DFT results

Crystal & System & Functional & Remark & Result \\
\hline
hydroxylated α-cristobalite SiO$_{2}$(101) with 4.9 single silanols per nm² & reaction O-H* + SiH3(NiPr2) → O-SiH3* + HNiPr2 (first ligand exchange), in-plane supercell area 1.63 nm² & RPBE//r²SCAN+rVV10 & r2SCAN+rVV10 missed its lab check on barriers & energy barrier measured from the adsorbed state 0.46 eV; transition-state energy relative to the separated reactants 0.74 eV; reverse activation barrier measured from the adsorbed final state 0.81 eV; overall energy barrier including desorption (largest rise from any state to a later one) 0.74 eV \\
InGaZnO$_{4}$ in a low-density amorphous state at 5.53 g/cm³ & In atom (with a share of the trapped electrons; neighbours O at 2.16, 2.16, 2.20 and 2.25 Å; nearest metal Ga at 2.65 Å; 1.69 Å from the defect) at an O vacancy (charge 0; the missing O was bonded to 3 In and 1 Ga; nearest metals In at 1.7 Å, Ga at 1.8 Å, In at 2.4 Å, In at 2.6 Å and Zn at 3.3 Å) & HSE06 ΔSCF on r²SCAN geometries & not checked against measurements; a learned potential made the glass & core-electron binding energy shift ΔCEBE of In 3d from the In mean in the defect-free film -0.51 eV \\
hydroxylated (-111) surface of monoclinic HfO$_{2}$ with 2.3 terminal OH/nm² and 2.3 bridging OH/nm² & gain peak (mostly the symmetric C-H stretch of CH3 bonded to O; the higher in wavenumber of 2 such) in the infrared difference spectrum (after less before, reacting groups only, field normal to the surface, 20 cm-1 line width) of the step O-H* + Hf(OMe)4 → O-Hf(OMe)3* + MeOH, 1.3 nm² per periodic cell & r²SCAN+rVV10 & not checked against measurements; the product may have lower forms & IR intensity increase ΔI per cell, as one line of the same peak height 39 km/mol \\
fluorinated α-Al2O3(0001), with 15.3 bridging F per nm² & band of the antisymmetric Al-F stretch of F bonded to two Al (mixed with the motion of the slab's own bonds; skeletal bend at Al bonded to three F and three O; the lower in wavenumber of 2 such; 8 modes per cell), 1.4 nm² per periodic cell & r²SCAN+rVV10 & - & avg. bond length (stretching bonds) 1.817 Å; bond-parallel Cartesian force constant k$_{∥}$ between the two bonded atoms 8.4 eV/Å² \\
the reaction cyclo[C(CC)CHCHCCHCH]* → cyclo[C(CC)CCHCCHCH]* + H* on Ru(10-11) & - & rev-vdW-DF2 & this method missed its lab check & activation energy (E$_{a}$) relative to the adsorbed reactant state 0.78 eV \\
clean (110) surface of molybdenum & Cl atom (in Cl3Ta; bonded to Ta) of reacted TaCl5 (split into Cl3Ta (on Mo) and 2 × Cl (on Mo)), areal coverage of 0.89 per square nanometer & r²SCAN on r²SCAN+rVV10 geometries & other products may be lower & ground-state QTAIM charge of Cl -0.58 e \\